crystal; space group; theory; result
double perovskite Ba2LuTaO6; -; r2SCAN with the gap of HSE06, with independent particles; maximum refractive index over all polarization directions at a wavelength of 633 nm 2.06
Cd4TeSe3; Pmm2; r2SCAN+rVV10; κ_L along the highest-κ direction at 300 K (r2SCAN, BTE) 3.91 W/(m·K)
ZnRh2O4; Fd-3m; Boltzmann equation in r2SCAN; "coherence fraction κ_C/(κ_P + κ_C) at 300 K from r2SCAN BTE calculations 0.79 %; anisotropy factor κ_lat(max)/κ_lat(min) at T = 300 K from the BTE with the r2SCAN meta-GGA 1.00; lattice thermal conductivity along the least conductive direction at 300 K (BTE, r2SCAN) 52.39 W/(m·K); average relative linewidth ⟨Γ/ω⟩ at 300 K from the r2SCAN phonon Boltzmann equation 0.34 %; lattice thermal conductivity (κ_xx + κ_yy + κ_zz)/3 at 300 K in r2SCAN 52.4 W/(m·K)"
Gd3CuO6; P-1; r2SCAN+U, quasi-harmonic to first order; "mean linear thermal expansivity α (r2SCAN+U, T = 300 K) 7.6 ×10⁻⁶ K⁻¹; linear expansion coefficient α averaged over 300–1000 K using r2SCAN with a Hubbard U correction 8.8 ×10⁻⁶ K⁻¹; r2SCAN+U Grüneisen parameter γ at 300 K 1.22; (∂p/∂T)_V (300 K, r2SCAN+U) 3.03 MPa/K"